When RuO4 adsorbed on Ge(100)-(2×1), with one Cl on each dimer atom (coverage 0.78 per nm², reacted: 2 of its O on 1 Ge, 1 of its O on 2 Ge, inserted into a surface bond, and in the surface 2 Ge-Ge bonds opened) is calculated with RPBE-D3//r2SCAN+rVV10 (remark: not checked against measurements; other products may be lower), the energy of reactive adsorption from the gas phase, negative for exothermic adsorption is -0.94 eV.
We ran ωB97M-V//r2SCAN+rVV10 on Cl2 on aminated monoclinic-phase HfO2(001), 3.8 μ₂-NH2 and 3.8 μ₂-OH per nm² (coverage 0.95 per nm², reacted: split into Cl (on Hf) and Cl (on N), 1 Cl-Cl bond opened) (remark: not checked against measurements; the surface is metastable, as it has a lower form; other products may be lower) and found that its energy of reactive adsorption from the gas phase, negative for exothermic adsorption is -1.54 eV.
We ran ωB97M-V//r2SCAN+rVV10 on B2H6 adsorbed on bare β-Si3N4(0001) (coverage 0.67 per nm², reacted: split into B2H5 (on N and Si) and H (on Si), 2 B-H bonds opened) (remark: not checked against measurements; the surface is metastable, as it has a lower form; other products may be lower) and found that its energy of reactive adsorption from the gas phase, negative for exothermic adsorption is -4.18 eV.
We ran RPBE-D3//r2SCAN+rVV10 on NH2 adsorbed on hydroxylated rutile SnO2(110), with 4.7 terminal OH and 4.7 bridging OH per nm² (coverage 0.78 per nm², reacted: NOH3 (with OH from the surface, on Sn)) (remark: not checked against measurements; electrons probably enter the slab's conduction band, so it's sensitive to the cell and method; depends on the slab's thickness; other products may be lower) and found that its energy of reactive adsorption from the gas phase, negative for exothermic adsorption is -0.98 eV.
When GaEt3 adsorbed on bare θ-TaN(0001), ending in Ta (coverage 1.12 per nm², reacted: split into GaC4H10 (on Ta), C2H4 (on Ta) and H (on Ta), 1 Ga-C and 1 C-H bonds opened) is calculated with r2SCAN+rVV10 (remark: this method missed its lab check; the surface is metastable, as it has a lower form; other products may be lower), the energy of reactive adsorption from the gas phase, negative for exothermic adsorption is -5.86 eV.
We ran rev-vdW-DF2//r2SCAN+rVV10 on GeH4 on fluorinated r-TiO2(110) with terminal and bridging F densities of 5.2 and 5.2 nm⁻² (coverage 0.87 per nm², reacted: split into GeH2F2 (with F2 from the surface, unbound) and H2 (unbound), 2 Ge-H bonds opened and 1 H-H bond formed) (remark: not checked against measurements; electrons probably enter the slab's conduction band, so it's sensitive to the cell and method; depends on the slab's thickness; the surface is metastable, as it has a lower form; other products may be lower) and found that its energy of reactive adsorption from the gas phase, negative for exothermic adsorption is -1.08 eV.
We ran RPBE-D3//r2SCAN+rVV10 on MoCl5 adsorbed on bare AlN(10-10) (coverage 1.08 per nm², reacted: split into MoCl4 (on Al and N) and Cl (on Al), 1 Mo-Cl bond opened) (remark: not checked against measurements; other products may be lower) and found that its energy of reactive adsorption from the gas phase, negative for exothermic adsorption is -6.40 eV.
When B2H6 adsorbed on GaN(0001), with OH on three in four of the top Ga atoms and H2O on the rest (coverage 0.95 per nm², reacted: split into B2OH6 (with OH from the surface, unbound) and H (on Ga), 1 B-H bond opened) is calculated with RPBE-D3//r2SCAN+rVV10 (remark: not checked against measurements; the slab has an unscreened polarization field; the surface is metastable, as it has a lower form; other products may be lower), the energy of reactive adsorption from the gas phase, negative for exothermic adsorption is -0.74 eV.
We ran RPBE-D3//r2SCAN+rVV10 on MoF6 adsorbate on hydroxylated hexagonal wurtzite ZnO(10-10) with surface densities of 3.0 nm⁻² terminal OH, 3.0 nm⁻² bridging OH and 3.0 nm⁻² H2O (coverage 0.75 per nm², reacted: MoOF6 (with O from the surface, on Zn)) (remark: not checked against measurements; other products may be lower) and found that its energy of reactive adsorption from the gas phase, negative for exothermic adsorption is -1.55 eV.
When O3 adsorbed on GaAs(110) with one OH on each top Ga and one H on each top As (coverage 0.74 per nm², reacted: O3H (with H from the surface, on As)) is calculated with HSE06-D3//r2SCAN+rVV10 (remark: not checked against measurements; the surface is metastable, as it has a lower form; other products may be lower), the energy of reactive adsorption from the gas phase, negative for exothermic adsorption is -2.22 eV.
When ClF3 on bare La2O3(0001) in its hexagonal polymorph (coverage 0.83 per nm², reacted: split into FCl (on La) and 2 × F (on La), 2 Cl-F bonds opened) is calculated with RPBE-D3//r2SCAN+rVV10 (remark: not checked against measurements; other products may be lower), the energy of reactive adsorption from the gas phase, negative for exothermic adsorption is -3.71 eV.
When hexafluoroacetylacetone (enol) adsorbed on Si(100)-(2×1), with one F on each dimer atom (coverage 0.85 per nm², reacted: 1 of its O on 1 Si, 1 of its C on 1 Si, inserted into a surface bond, and in the adsorbate 1 O-H bond opened and 1 O-H bond formed, and in the surface 1 Si-Si bond opened) is calculated with RPBE-D3//r2SCAN+rVV10 (remark: not checked against measurements; other products may be lower), the energy of reactive adsorption from the gas phase, negative for exothermic adsorption is -0.69 eV.
When HBr adsorption on the bare tetragonal-phase SrTiO3(001) slab, TiO2 termination (coverage 0.83 per nm², reacted: split into Br (on Ti) and H (on O), 1 Br-H bond opened) is calculated with rev-vdW-DF2//r2SCAN+rVV10 (remark: not checked against measurements; the real surface's reconstruction is left out; other products may be lower), the energy of reactive adsorption from the gas phase, negative for exothermic adsorption is -1.75 eV.
We ran vdW-DF2 on Ta[N(CH3)2]5 on the clean Ta(110) surface (coverage 0.81 per nm², reacted: split into TaC8H24N4 (on Ta), C2H4N (on Ta) and 2 × H (on Ta), 1 Ta-N and 2 C-H bonds opened) (remark: the same calculation in r2SCAN+rVV10 missed its lab check; other products may be lower) and found that its energy of reactive adsorption from the gas phase, negative for exothermic adsorption is -3.75 eV.
When GaMe3 adsorbed on bare rutile GeO2(110) (coverage 0.93 per nm², reacted: split into GaC2H6 (on O) and CH3 (on Ge), 1 Ga-C bond opened) is calculated with RPBE-D3//r2SCAN+rVV10 (remark: not checked against measurements; depends on the slab's thickness; other products may be lower), the energy of reactive adsorption from the gas phase, negative for exothermic adsorption is -2.40 eV.
We ran r2SCAN+rVV10 on HOAc on a clean ZrN(100) surface (coverage 0.73 per nm², reacted: split into C2H3O2 (on Zr) and H (on Zr), 1 O-H bond opened) (remark: this method missed its lab check; other products may be lower) and found that its energy of reactive adsorption from the gas phase, negative for exothermic adsorption is -3.53 eV.
We ran HSE06-D3//r2SCAN+rVV10 on NH2 on H-terminated 4H-SiC(000-1), all top-layer C dangling bonds capped by H (coverage 1.02 per nm², reacted: NH3 (with H from the surface, unbound)) (remark: not checked against measurements; other products may be lower) and found that its energy of reactive adsorption from the gas phase, negative for exothermic adsorption is -0.65 eV.
When SiH2Cl2 adsorbed on fluorinated α-Al2O3(0001), with 5.1 terminal F and 5.1 bridging F per nm² (coverage 0.73 per nm², reacted: split into SiH2Cl (on F) and Cl (on Al), 1 Si-Cl bond opened) is calculated with HSE06-D3//r2SCAN+rVV10 (remark: not checked against measurements; other products may be lower), the energy of reactive adsorption from the gas phase, negative for exothermic adsorption is -0.99 eV.
When MoF6 on fluorinated bixbyite In2O3(111) (3.4 bridging F/nm²) (coverage 0.56 per nm², reacted: split into MoOF5 (with O from the surface, on In) and F (on In), 1 Mo-F bond opened) is calculated with rev-vdW-DF2//r2SCAN+rVV10 (remark: not checked against measurements; other products may be lower), the energy of reactive adsorption from the gas phase, negative for exothermic adsorption is -1.95 eV.
We ran RPBE on H2 adsorbed on bare Ti-terminated TiN(111) (coverage 1.08 per nm², reacted: split into 2 × H (on Ti), 1 H-H bond opened) (remark: the same calculation in r2SCAN+rVV10 missed its lab check; the slab's magnetism is unchecked; other products may be lower) and found that its energy of reactive adsorption from the gas phase, negative for exothermic adsorption is -2.30 eV.
When SiHCl3 on the Si0.5Ge0.5(100) surface bearing OH on Si and H on Ge of every dimer in the alternate-side configuration (coverage 0.82 per nm², reacted: split into SiOHCl3 (with OH from the surface, unbound) and H (on Si), 1 Si-H bond opened) is calculated with ωB97M-V//r2SCAN+rVV10 (remark: not checked against measurements; one random arrangement of the alloy; other products may be lower), the energy of reactive adsorption from the gas phase, negative for exothermic adsorption is -1.05 eV.
When HBr on the α-cristobalite SiO2(101) facet with 4.9 OCH3 moieties per nm² (coverage 0.61 per nm², reacted: split into CH3Br (with CH3 from the surface, unbound) and H (on O), 1 Br-H bond opened) is calculated with RPBE-D3//r2SCAN+rVV10 (remark: not checked against measurements; other products may be lower), the energy of reactive adsorption from the gas phase, negative for exothermic adsorption is -0.80 eV.
When O3 adsorbed on the clean GaSb(110) surface (coverage 0.63 per nm², reacted: split into 3 × O (on Ga and Sb), 2 O-O bonds opened) is calculated with r2SCAN+rVV10 (remark: this method missed its lab check; other products may be lower), the energy of reactive adsorption from the gas phase, negative for exothermic adsorption is -7.92 eV.
When SiH(NMe2)3 adsorbed on W(110), with half a layer of O in threefold hollows (2×1) (coverage 0.88 per nm², reacted: split into SiC6H18N3 (on O) and H (on W), 1 Si-H bond opened) is calculated with rev-vdW-DF2 (remark: not checked against measurements; other products may be lower), the energy of reactive adsorption from the gas phase, negative for exothermic adsorption is -1.64 eV.